orthorhombic ZnHgCd2Te3S (space group Pmm2)
functional: DD-r²SCANH
calculated band-gap energy: 1.06 eV